DFT results

Crystal & System & Theory & Remark & log10 of the Ru(0001)/SiOCH uptake rate ratio at 150 °C & log10 of the Ru(0001)/SiOCH uptake rate ratio at 250 °C & log10 of the Ru(0001)/SiOCH uptake rate ratio at 350 °C \\
\hline
Ru(0001) (bare) versus SiOCH, represented by methylated amorphous SiO$_{2}$ with 2.8 Si–CH$_{3}$ and 1.4 OH per nm² & initial uptake of bis(cyclopentadienyl)ruthenium after the inhibitor aniline (100 Pa; a full layer wherever it stays), under 10 Pa of precursor & transition-state theory on optB88-vdW//r2SCAN+rVV10 (no better than guessing on published processes) & r2SCAN+rVV10 missed its lab check on sticking probabilities; first steps on ideal surfaces, not a film's selectivity; one patch of a glass that a learned potential made; the slab may have a lower form; this approach missed its lab check on selectivity; uptake on Ru(0001) may be too high; uptake on SiOCH is rough & 19.0 & 14.9 & 12.1 \\